[PBEsol on HSE06 geometries] hexagonal La2O3, defect pair of fluorine substituting for oxygen and a vacancy on the oxygen sublattice (F_O–V_O), charge -2, spin 3/2, on the O site with 6 La at a mean 2.73 Å and the O site with 4 La at a mean 2.39 Å, about Cs symmetry, nucleus: La with 6 O at 2.40 to 3.05 Å, 3.76 Å from the atom with the most spin (remark: hardly checked against measurements for such a metal; the ground state is unsure; the orbital term is left out, and may be large; the isotropic part lacks core polarization): isotropic part of the ¹³⁹La hyperfine tensor = 34.9 MHz, anisotropic HF constant b of ¹³⁹La (defined by A∥ = a + 2b) = -2.51 MHz
[rev-vdW-DF2] CoH(PF3)3* → Co(PF3)3* + H* on Co/Si-terminated CoSi2(110) (remark: this method puts whole depositions too far uphill): ΔrE for separately adsorbed species = -0.21 eV
[r2SCAN with HSE06 band edges] tetragonal HfO2, silver substituting for hafnium (Ag_Hf) (remark: less sure for a partly filled d or f shell; the host's gap may be too narrow): (−/+) level relative to the valence band maximum = 1.58 eV, (−/+) level's depth below the conduction band minimum = 4.78 eV, (2−/−) level relative to the valence band maximum = 1.80 eV, (2−/−) level's depth below the conduction band minimum = 4.56 eV, (3−/2−) level relative to the valence band maximum = 2.44 eV, (3−/2−) level's depth below the conduction band minimum = 3.93 eV
[optB88-vdW//rev-vdW-DF2] reaction HfCl4(g) + 6 SiH2I2(g) → HfSi(s) + 3 SiI4(g) + 2 SiCl2(g) + 6 H2(g) (remark: this method missed its lab check, putting depositions too far uphill): ZPE-uncorrected reaction energy (electronic energies only) = 3.67 eV, Gibbs free energy of reaction at 200 °C and 1 bar partial pressure of each gas = 1.65 eV, Gibbs free energy of reaction at 300 °C and 1 bar partial pressure of each gas = 1.29 eV, Gibbs free energy of reaction at 400 °C and 1 bar partial pressure of each gas = 0.91 eV
[r2SCAN-D4//ωB97X-D3(BJ)] gas-phase dissociation YCl2(OtBu) → YCl(OtBu) + Cl (remark: not checked against measurements): bond dissociation energy at 0 K = 5.28 eV
[transition-state theory on HSE06-D3(BJ)//r2SCAN+rVV10 with a CCSD(T) cluster correction] α-quartz SiO2(10-10) with 7.6 vicinal silanols per 100 Å², etch step (*O)2SiF2 + HF(g) + H2O(g) → (*O)SiF3 + *OH + H2O(g) (HF breaking the Si-O back bond, with H2O as the proton's relay; once the site has reacted with 1 HF), cell area 1.31 nm² (remark: r2SCAN+rVV10 missed its lab check on barriers; a lower path may exist): log base 10 of the per-second reaction rate constant of the adsorbed species at 25 °C = -11.7, log base 10 of the per-second reaction rate constant of the adsorbed species at 250 °C = -2.1, log base 10 of the per-second reaction rate constant of the adsorbed species at 600 °C = 3.0
[LAK on r2SCAN geometries] amorphous gallium-zinc oxide (5:1 Ga:Zn), Ga atom (bonded to 4 O; 3.44 Å from the defect) at an O vacancy (charge +2; the missing O was bonded to 3 Ga; nearest metals Ga at 1.6 Å, Ga at 2.2 Å, Ga at 2.6 Å, Ga at 3.3 Å and Ga at 3.4 Å) (remark: such values missed their lab check; a learned potential made the glass; includes a lasting rearrangement of the glass): ⁷¹Ga quadrupolar coupling constant C_Q = 11.2 MHz
[DFT-HSE06] wurtzite GaN (P63mc), As on N's site next to interstitial N, net spin 0 μB at charge +3 and 1 μB at charge +2 (remark: it has rearranged away from the named sites; one charge is never the lowest (negative U); from an extrapolated curve; such values missed their lab check): relaxation energy in charge state +2, from the equilibrium geometry of charge state +3 = 1.79 eV
[DFT-PBEsol] zinc and germanium co-doped zinc blende AlN, 12.5 at.% Zn and 12.5 at.% Ge on the cation sublattice, cell and ions relaxed to zero stress, single Al36Zn6Ge6N48 SQS cell (remark: not checked against measurements): a lattice parameter = 4.407 Å
[r2SCAN ΔSCF on r2SCAN+rVV10 geometries] bare, unpassivated (-111) surface of the monoclinic polymorph of ZrO2, O atom (bonded to C, and to Zr of the surface; O-C 1.29 Å, O-surface Zr 2.16 Å) of intact adsorbed CoCp(CO)2, surface concentration Γ = 0.75 nm⁻² (remark: its lab check passed, but had no case like this; less sure, as electrons probably drifted into a level that the hole pulls down): O 1s BE (vs. E_vac of the adsorbate-free surface, one-point calibration to experiment) = 536.03 eV, O 1s CLS relative to the substrate component = 0.88 eV, final-state component of the O 1s CLS (referenced to the substrate line) = 0.62 eV
[DFT-r2SCAN] amorphous indium-gallium oxide (3:1 In:Ga), O atom (neighbours Ga at 1.90 Å (which has 5 O), In at 2.06 Å (5 O), In at 2.12 Å (6 O); 2.75 Å from the defect) at interstitial H (charge -1; as H on metal; nearest metals In at 1.8 Å, In at 2.0 Å, Ga at 2.9 Å, In at 3.1 Å and In at 3.3 Å) (remark: not checked against measurements; a learned potential made the glass; usually not the lowest form at this charge; without the cell's charged background, about 0.2 eV higher per unit of positive charge; with the core hole its sign may differ): ΔEB(O 1s, initial state) with respect to the pristine-film O average = -0.07 eV, ΔEB(O 1s, initial state) with respect to the same site in the defect-free cell = -0.52 eV
[DFT (LDA)] La-doped ferroelectric HfO2 (Pca21, 6.25% cation substitution, 1.56% of O sites vacant for charge compensation) with dopants filling adjacent (001) cation planes one after another, Hf30La2O63 supercell, zero stress (remark: not checked against measurements): direction-averaged optical permittivity = 5.16
[optB88-vdW//rev-vdW-DF2] dissociation of adsorbed Rh(hfac)(CO)2 into adsorbed Rh(hfac)(CO) and adsorbed CO on Rh(111) carrying 11.4 preadsorbed Al atoms per nm², 1.57 nm² cell, hfac: hexafluoroacetylacetonate (remark: the same calculation in rev-vdW-DF2 missed its lab check on clean surfaces' barriers; the surface itself rearranges; it may split as it lands; the layer has a lower arrangement that the search missed; the search may have missed a lower arrangement of the layer): activation energy from the adsorbed reactant = 0.59 eV
[r2SCAN+rVV10//rev-vdW-DF2] reaction TaI5* → TaI4* + I* on Al-terminated Al3Ta(110) precovered with 5.0 C2H5 per nm², supercell area of 1.4 nm² (remark: the same calculation in rev-vdW-DF2 missed its lab check on clean surfaces' barriers; the layer rearranges into a higher form than its reference, and a lower one may exist): activation energy from the adsorbed reactant = 0.28 eV
[DFT-r2SCAN] amorphous gallium-zinc oxide (2:1 Ga:Zn), Zn atom (with a share of the trapped electrons; neighbours O at 1.98, 2.04 and 2.09 Å; nearest metal Ga at 2.35 Å; 1.25 Å from the defect) at an O vacancy with one H 4.1 Å away (charge -1; as H on metal; the missing O was bonded to 2 Ga and 1 Zn; the metals nearest to the vacant site are Zn at 1.3 Å, Ga at 1.4 Å, Ga at 2.5 Å, Ga at 3.3 Å and Ga at 3.7 Å) (remark: a learned potential made the glass; metals trap two of the electrons; includes a lasting rearrangement of the glass): defect-induced increase in the s-electron population of the atom's sphere = 0.07
[DD-PBE0 on HSE06 geometries] anatase TiO2 (I41/amd), cobalt substituting for titanium (Co_Ti), charge -1, spin 2, about Cs symmetry, nucleus: O with 2 Ti at 1.87 to 1.94 Å and 1 Co at 2.02 Å, 2.02 Å from the atom with the most spin: Fermi contact hyperfine coupling a_iso of ¹⁷O = -16.3 MHz, anisotropic ¹⁷O hyperfine coupling constant b (A∥ = a + 2b) = -3.15 MHz, e²qQ/h for ¹⁷O = -1.96 MHz, net spin within the atom's Voronoi cell = 0.088 electrons
[RPBE ΔSCF on r2SCAN+rVV10 geometries] clean (100) facet of the cubic polymorph of TaN (distorted structure), F atom (bonded to C; one of 3 alike) of intact adsorbed CF3COOH, surface concentration Γ = 0.65 nm⁻² (remark: its lab check passed, but had no case like this; the thin slab distorts; the surface is metastable, as it has a lower form; the slab is probably too thin, so it may be 0.4 eV off): BE(F 1s) relative to the Fermi edge with single-line experimental calibration = 688.00 eV
[r2SCAN ΔSCF on HSE06+D3(BJ) geometries] monolayer MoS2 capped with amorphous HfO2, O atom (bonded to 3 Hf at 2.01 to 2.15 Å; 2.4 Å from the defect's centre; 6.5 Å into the amorphous HfO2 from the other interface) at an O vacancy (charge +2; 5.1 Å into the amorphous HfO2 from the interface) in a stack (remark: atoms' shifts narrowly missed their lab check; one small model of the interface; includes a wider rearrangement of the stack): ΔEB(O 1s) relative to the same atom in the defect-free system = 0.81 eV
[LDA + Kubo-Greenwood on PBEsol geometries] tetragonal CuAl2 (I4/mcm), random distribution of Ir on the Cu sublattice, 9% of Cu sites, equivalent to 2.9 per 100 total lattice sites, no thermal vibrations, isotropic average: residual resistivity ρ0 = 11.5 uOhm cm, ρ_res/c (c = defect concentration) = 4.0 μΩ cm per % of sites
[ωB97M-V/SMD//B3LYP-D4] the aqueous reaction H3PO4 + Y(OH)2(OHf(OH)3)(H2O) → P(O)(OH)2(OHf(OH)3) + Y(OH)3(H2O), undissociated molecules at 1 mol/L in pure water, no explicit solvent (remark: checked against only a few measurements): free energy of reaction ΔGr (T = 25 °C) = -14.9 kJ mol⁻¹, electronic reaction energy = -3.9 kJ mol⁻¹
[DFT-r2SCAN] non-crystalline In–Ga–Zn oxide with [In]:[Ga]:[Zn] = 10:1:1, O atom (bonded to 4 In at 2.06 to 2.25 Å), non-defective cell, melt-quench realization 5 (remark: such values missed their lab check; a learned potential made the glass; the sign means little, as η is near 1): NQCC C_Q for ¹⁷O = 1.50 MHz, electric field gradient asymmetry parameter = 0.92
[r2SCAN on HSE06 geometries] α-Al2O3, tantalum substituting for aluminum (Ta_Al), charge -3, spin 1/2, about C1 symmetry, nucleus: Al with 5 O at 1.82 to 2.10 Å, 2.52 Å from the atom with the most spin (remark: this charge is never the stable one): ²⁷Al quadrupolar coupling constant = -9.28 MHz, net spin within the atom's Voronoi cell = 0.040 electrons
[r2SCAN with HSE06 band edges] cubic Ga3AlP4 (P-43m), interstitial tungsten atom (W_i), atomically ordered alloy (remark: a lower state may be missing): lowest stable defect charge state = 0.00 e
[optB86b-vdW on r2SCAN geometries] orthorhombic MoN (Pnma), bismuth diffusing by the vacancy mechanism, on the Mo site, paired with a V_Mo, axes b < c < a (remark: not checked against measurements; the perfect host can distort, which makes this less sure; a structure wasn't relaxed in its final electronic state; activation energies built on it missed their lab check): migration energy along [010] = 3.24 eV, Em (3D), upper bound = 3.80 eV, peak energy of the highest impurity–vacancy exchange step, measured from the most strongly bound impurity–vacancy pair = 0.45 eV
[DFT-r2SCAN] 4H-SiC, defect pair of aluminum substituting for silicon and an interstitial oxygen atom (Al_Si–O_i), polytype 4H, defect charge +1, positions: Si (4-fold C coordination, 1.88-1.89 Å) and C (4-fold Si coordination, 1.88-1.90 Å) (remark: such values missed their lab check): initial-state C 1s core-level binding energy shift relative to the pristine crystal for an atom 1.8 Å from the defect center = 3.83 eV, C 1s binding-energy shift from the defect-free crystal in the initial-state approximation (average of 2 atoms 2.2 Å from the defect center) = -0.23 eV, initial-state Si 2p core-level binding energy shift relative to the pristine crystal for an atom 2.5 Å from the defect center = 1.10 eV, initial-state C 1s core-level binding energy shift relative to the pristine crystal for an atom 2.6 Å from the defect center = 0.41 eV, initial-state C 1s core-level binding energy shift relative to the pristine crystal for an atom 2.7 Å from the defect center = 0.27 eV, initial-state Si 2p core-level binding energy shift relative to the pristine crystal for an atom 2.9 Å from the defect center = 0.22 eV
[r2SCAN+rVV10] substrate-free ZrO2 film 6 cation layers thick, cut parallel to the (001) plane of the monoclinic P21/c crystal, p(2×1), clean surfaces, 2 Lu on Zr sites plus 1 O vacancy per 54 Å², dopants one cation layer below the surface (remark: this method missed its lab check; includes a move of the O vacancy to the surface; the doped film is only metastable with the dopants in the middle): Lu segregation energy relative to the film centre, negative when favourable = -0.413 eV per Lu
[RPBE//rev-vdW-DF2] atomic H adsorbed on Al/Ir-terminated IrAl(110) precovered with 11.7 H per nm², 1.02 nm² cell (remark: the same calculation in rev-vdW-DF2 missed its lab check on clean surfaces): formation energy w.r.t. H2 gas = -0.38 eV, change in E_ads with respect to the pristine surface (positive = less strongly bound) = 0.14 eV
[HISS] near-interfacial F_i defect in an a-HfO2/a-InGaZn4O7 stack, 1.9 Å into the amorphous InGaZn4O7 from interface 1, bonded to 2 Zn at charge -1, Fermi level at the VBM of amorphous InGaZn4O7, against F2 molecules (remark: one site in one model; includes a wider rearrangement of the stack; the defect moves or rebonds away from this site; not checked against measurements): formation energy, charge state -1 = 0.23 eV
[PBEsol on HSE06 geometries] cubic Y2O3 (Ia-3), Al on Y's site next to a vacancy of O, charge +1, spin 1/2, on the Y site with 6 O at a mean 2.28 Å, about C1 symmetry, nucleus: Al with 4 O at 1.83 to 1.88 Å, part of the defect, 3.72 Å from the atom with the most spin (remark: the isotropic part lacks core polarization): isotropic hyperfine parameter a for ²⁷Al = -2.49 MHz, b(²⁷Al) = (A∥ − A_iso)/2 = 0.90 MHz
[DFT-r2SCAN] polar Pca2₁ phase of HfO2 with 6.25 cat.% Y and 6.25 cat.% Nb, uniform switching with polar-spacer interchange, (001) film, ε_biax = -2%, one quasirandom Hf28Y2Nb2O64 cell (remark: the same calculation in r2SCAN+rVV10 missed its lab check; real films switch at far lower fields): homogeneous-switching coercive field from the path's steepest slope, forward = 16.4 MV/cm, backward intrinsic coercive field (maximum-slope estimate from the switching path) = 17.5 MV/cm
[DFT-r2SCAN] a regular Si-O bond near the interface of SiO2 on Si(001), 0.7 Å into the amorphous SiO2 from interface 1, total charge 0, reaction: among the atoms of Si-O + HCl, a step that breaks Cl-H and forms Si-Cl and O-H (remark: one path at one site in one model; a more direct path may be much lower; not checked against measurements): energy at the top of the minimum-energy path relative to the unreacted neutral site and isolated HCl = 1.49 eV
[r2SCAN+rVV10] otherwise H-passivated (110) surface of Si, band of the antisymmetric Ge-H stretch of GeH3 bonded to Ge (2 modes per cell) at the reacting site after the step GeH4(g) → GeH3* + H* (at two bonded surface atoms (bare Ge and bare Ge)), 1.3 nm² surface cell (remark: the product may have lower forms): harmonic wavenumber of the lowest mode in the band = 2131 cm-1, upper end of the band's harmonic frequency range = 2162 cm-1